First-principles data

O vacancy in amorphous In-Ga-Sn-Zn oxide (In:Ga:Sn:Zn = 2:1:1:2), averaged across sites / HSE06 (relaxed in HSE06) + transition-state theory with r2SCAN prefactors (remark: a learned potential made the glass; not checked against measurements; leaves out hops that are too fast for the theory, which lowers the mean) / log10 of the lowest-barrier hop's rate per second (charge +2, the vacancy moves, at 100 °C): 4.5 / log10 of the lowest-barrier hop's rate per second (charge +2, the vacancy moves, at 250 °C): 6.8 / log10 of the lowest-barrier hop's rate per second (charge +2, the vacancy moves, at 400 °C): 8.1
N replacing O near the interface between an Al2O3 overlayer and Al0.25Ga0.75N(0001), 1.0 Å into the amorphous Al2O3 from interface 1, the Ga face, (0001), of Al0.25Ga0.75N against Al2O3, at a site bonded to 2 Al + 1 Ga, Fermi level at the VBM of Al0.25Ga0.75N, against N2 molecules and O2 molecules / HSE06 hybrid DFT (remark: one site in one model; not checked against measurements) / formation energy (charge 0): 4.72 eV / formation energy (charge -1): 7.14 eV
the reaction Al(CH3)2Cl* → Al(CH3)2* + Cl* on Al-terminated Al3Ti(110) precovered with 10.0 Cl per nm², 1.4 nm² cell / RPBE//rev-vdW-DF2 (remark: the surface itself rearranges; counts from the reactant's rearranged layer; may include a further rebuilding of the surface) / energy of the transition state relative to the gas-phase reactant: 4.73 eV
(101) surface of α-cristobalite SiO2 with a single-silanol density of 4.9 nm⁻², adsorbed product of the step O-Ru(C5H5)* + HCOOH → O-Ru(O2CH)* + CpH (earlier: RuCp2 binds at O-H and loses Cp as CpH), coverage 0.61 × 10¹⁴ cm⁻² / r2SCAN on r2SCAN+rVV10 geometries (remark: the product may have lower forms) / shift of the vacuum level by the adsorbate (relative to the adsorbate-free surface): -0.26 eV
ordered Hf0.5Zr0.5O2 in No. 7, (Ti_Hf–La_Hf) defect complex, polar orthorhombic phase, Hf and Zr in alternate (001) planes, charge -1, atom: O with 1 Hf at 2.05 Å, 2 Zr at 2.08 to 2.15 Å and 1 Ti at 2.58 Å, 2.6 Å from the defect / PBEsol ΔSCF on r2SCAN geometries (remark: such values missed their lab check) / core-level O 1s binding-energy shift (relative to the same site in the perfect crystal): -0.56 eV / core-level O 1s binding-energy shift (relative to the mean over O's sites in the perfect crystal): -0.33 eV
Ag(111) surface, no adsorbates or surface termination groups, reaction MoCl5 → MoCl4* + Cl* (dissociative adsorption), 1.15 nm² slab cell / r2SCAN+rVV10 (remark: this method missed its lab check on barriers) / activation barrier (from the adsorbed state): 0.41 eV / transition-state energy (relative to the separated reactants): -2.72 eV / reverse barrier: 0.55 eV
Ru(10-10) (clean surface), ordered monolayer of the amine C6H7N (R-NH2 → RNH2*, R = phenyl), grafting density 3.49 molecules/nm², 2 per simulation cell / BEEF-vdW on rev-vdW-DF2 geometries (remark: this kind of calculation missed its lab check; such changes were mostly too negative; a ring has leant over, and binds through its carbons) / change in work function on coating: -1.89 eV
layered hexagonal (held flat) AlN with Sr on 12.5% of the cation sites and Ge on 12.5% of the cation sites, stress-free, one quasi-random Al36Sr6Ge6N48 cell / GGA-PBEsol (remark: not checked against measurements) / energy relative to the wurtzite phase: 290.6 meV per formula unit
Pt(MeCp)Me3 adsorbed on Ge(100)-(2×1), with one OH and one H on each dimer, and every OH on the same side of the row, coverage 0.78 per nm², intact / r2SCAN+rVV10 / deformation energy of the surface: 0.07 eV / deformation energy of the adsorbate: 0.04 eV / interaction energy of the deformed adsorbate and surface: -0.80 eV / nonlocal dispersion term of the adsorption energy: -0.47 eV
dissociation of adsorbed Si2H6 into SiH3SiH2* and H* on Si-terminated NbSi2(10-12) bearing 7.8 CH3O per nm², simulation cell of 1.53 nm² in the surface plane / optB88-vdW//rev-vdW-DF2 (remark: the same calculation in rev-vdW-DF2 missed its lab check on clean surfaces' barriers; the surface itself rearranges; an adsorbed state may be short-lived; the barrier may be far too high, as the top wasn't joined to the reactant; no saddle, as the path falls straight to the products) / energy of the proposed path's top above the separately adsorbed products: 0.54 eV
second transition state in the aqueous cleavage of the Si-O bond of Si(OH)2-O in the ring Si(OH)2O(SiH2O)2 (a cluster model of strained SiO2) by two HF, 3 further explicit waters, etchant at 1 mol/L, its parts already together, associative path; at this point: Si-O breaks and 3 H transfers / ωB97M-V/SMD//B3LYP-D4 / Si-O Wiberg bond order (bond to the leaving group): 0.38 / intrinsic atomic orbital charge on the central Si: 1.93 e / intrinsic atomic orbital charge on the leaving O: -0.92 e
the aqueous cleavage of the Si-C bond of Si(OH)2F-CH3 (a cluster model of a low-k organosilicate) by two HF, 3 further explicit waters, etchant at 1 mol/L, its parts already together, associative path / LC-ωPBE-D3(BJ)/SMD//B3LYP-D4 (remark: this method missed its lab check) / Gibbs energy of the product complex relative to the separated reactants (25 °C): -75.1 kJ/mol
ZrSiO4 in the amorphous state, one Ar atom, at one cell's bottleneck, in a ring of 3 Zr, 4 Si and 7 O atoms, centred 1.46 Å from the nearest atom of the undisturbed glass, closest contact Ar to O 2.47 Å / r2SCAN+rVV10 (remark: a learned potential made the glass; bonds of the glass change) / length of the hop over the barrier: 4.6 Å / largest net move of an atom of the glass in the hop over the barrier: 1.0 Å / barrier of that single hop from its shallower side (at coarser settings): 1.21 eV / barrier of that single hop from its deeper side (at coarser settings): 3.11 eV
the reaction Ni(CH2CHCH2)(Cp)* → Ni(cyclo[CCHCHCHCH])(CH2CHCH2)* + H* on Al/Ni-terminated NiAl(110) precovered with 22.4 Ni per nm², 0.94 nm² cell / RPBE//rev-vdW-DF2 (remark: the barrier may be too high, as the path starts above the reactants' lowest state; only an estimate, as no saddle converged) / energy of the transition state relative to the gas-phase reactant: -0.20 eV
GaN, (P_N–Mn_Ga) defect complex, charge 0, spin 2, about C3v symmetry, nucleus: Mn with 3 N at 1.99 Å and 1 P at 2.24 Å, part of the defect and with the most spin / HSE06 hybrid DFT (remark: transition-metal guests' couplings missed their lab check; the orbital term is left out, and may be large) / principal ⁵⁵Mn hyperfine value (smallest in size): -58.5 MHz / principal ⁵⁵Mn hyperfine value (middle in size): -58.5 MHz / principal ⁵⁵Mn hyperfine value (largest in size): -139 MHz / core-polarization part of the isotropic ⁵⁵Mn hyperfine coupling: -241 MHz
Ir(111) (clean surface), ordered monolayer of C6H6O (R-OH → RO* + ½ H2, R = phenyl), grafting density 4.49 molecules/nm², 2 per simulation cell / BEEF-vdW on rev-vdW-DF2 geometries (remark: not checked against measurements) / work function of the uncoated surface: 5.72 eV
C in No. 227, point defect Li_C, charge +1, spin 1, about C3v symmetry, nucleus: C with 4 C at 1.54 to 1.55 Å, 2.36 Å from the atom with the most spin, mean of 3 alike / DD-PBE0 on HSE06 geometries (remark: may be spin-contaminated) / isotropic ¹³C hyperfine coupling a: 13.4 MHz / axial ¹³C hyperfine coupling b (A∥ = a + 2b): 2.83 MHz / net spin on the atom (in its Voronoi cell): 0.040 electrons
Cl interstitial in an amorphous In-Ga mixed oxide (In:Ga = 1:2 by moles of metal), averaged across sites / DD-PBE0 (remark: a learned potential made the glass; not checked against measurements; a lower hop is often missed; one hop doesn't show how mobile it is) / lowest single-hop barrier (charge -1, Cl moves to another place): 1.48 eV
amorphous ternary oxide containing gallium and zinc in a mole ratio of 1 to 1, O atom (bonded to 2 Ga and 1 Zn; 2.42 Å from the defect) at interstitial H (charge +1; as a hydroxyl; nearest metals Ga at 2.4 Å, Zn at 2.7 Å, Ga at 2.8 Å, Zn at 2.8 Å and Ga at 3.4 Å) / HSE06 on r2SCAN geometries (remark: such values missed their lab check; a learned potential made the glass) / quadrupole coupling C_Q of ¹⁷O: 5.14 MHz
amorphous ternary oxide containing indium and zinc in a mole ratio of 1 to 1, H atom (of a hydroxyl; nearest O at 1.009 and 1.64 Å; its O has In at 2.11 Å (which has 5 O), In at 2.28 Å (5 O), In at 2.36 Å (5 O)) at an O vacancy holding two H (charge +2; as one H on metal and a hydroxyl; the missing O was bonded to 3 In; nearest metals In at 1.9 Å, In at 2.3 Å, In at 2.7 Å, Zn at 3.3 Å and Zn at 3.4 Å) / r2SCAN meta-GGA (remark: such values missed their lab check, which had only other elements; a learned potential made the glass; includes a lasting rearrangement of the glass) / quadrupole coupling C_Q of ²H: 0.179 MHz / field-gradient asymmetry η: 0.11
Zn2SiO4 in the amorphous state, reaction Si-O + HCl → Si-Cl + H-O of one molecule with one Si-O bond, one site chosen for a low-lying TS, bond length 1.65 Å, attacked Si neighbors: 4 O, leaving O neighbors: 1 Si + 3 Zn, angles to the bond: 89°, 121°, 123° / r2SCAN on r2SCAN+rVV10 geometries (remark: the same calculation in r2SCAN+rVV10 missed its lab check on reaction energies; a learned potential made the glass; other bonds change too; the search is unsure in glasses with a metal; the molecule splits at another bond first; the attacked bond doesn't fully break) / reaction energy (from the free gas and the empty glass, negative if favourable): 1.06 eV
4H-SiC(0001) with a full H monolayer on the surface Si atoms, after 6.1 nm⁻² of the H have been replaced by Cl, removal of one surface atom as SiCl4(g), lateral cell area of 0.98 nm² / r2SCAN+rVV10 (remark: not checked against measurements; an upper bound; on the hexagonally stacked one of this polytype's two terraces) / removal energy (at the easiest site found, with any ligands taken from the surface): 9.27 eV
hydroxylated monoclinic ZrO2(-111), with 4.5 bridging OH per nm², C atom (in C12H10Co2O6; bonded to O and Co; one of 5 alike) of reacted dicobalt hexacarbonyl tert-butylacetylene (rearranged), coverage 0.75 per nm² / r2SCAN on r2SCAN+rVV10 geometries (remark: other products may be lower; less sure, as electrons probably drifted into a level that the hole pulls down) / Bader charge of C (with the core hole, counting its charge): 0.32 e / adsorbate's gain of Bader electrons with the core hole (which overstates the charge transfer): 0.15
ZrN(100) + 14.3 S/nm² (adsorbed on the bare surface), lateral cell area of 0.84 nm² / r2SCAN+rVV10 (remark: a rebuilt layer, which a real surface needn't reach; its electronic state is in doubt; the slab may be too thin) / mean Bader charge before the modification (surface Zr bonded to 1 S of the added atoms): 1.91 e / mean Bader charge after the modification (surface Zr bonded to 1 S of the added atoms): 2.34 e / mean length of the intact back bonds to N before the modification (surface Zr bonded to 1 S of the added atoms): 2.291 Å / mean length of the intact back bonds to N after the modification (surface Zr bonded to 1 S of the added atoms): 2.241 Å